Compound & Theory & Remark & log10 of the permeation rate per pore in s⁻¹ from the gas at 1 bar and 25 °C & log10(prefactor/s⁻¹) for single-pore barrier crossing from the gas (p = 1 bar, T = 25 °C) & log10 of the permeation rate per pore in s⁻¹ from the gas at 1 bar and 400 °C & log10(prefactor/s⁻¹) for single-pore barrier crossing from the gas (p = 1 bar, T = 400 °C) \\
\hline
one HCl molecule interacting with a free-standing graphene sheet with a ring hexavacancy whose 6 edge atoms are each bonded to one H atom & transition-state theory on r2SCAN+rVV10 & not checked against measurements; rough, by a factor of ten or more; no tunnelling & -36.3 & 3.7 & -13.5 & 4.3 \\